{"formula": "NbAu2/6H-SiC(000-1) contact", "xc": "r2SCAN", "interfacial energy σ [J/m^2]": 1.77}
{"formula": "interface between a-AlBO3 and GaN", "xc": "r2SCAN with hybrid band edges", "remark": "a learned potential made the glass; this method failed a lab check: barrier for electrons", "conduction-band offset ΔE_c (barrier for electrons) [eV]": 3.59}